Calculated properties

DFT-PBE run on corundum-type rhodium(III) oxide finished: lattice parameter a = 5.176 Å, lattice constant c = 14.030 Å [experiment: a = 5.108, c = 13.87 Å (corundum, low-temperature modification)]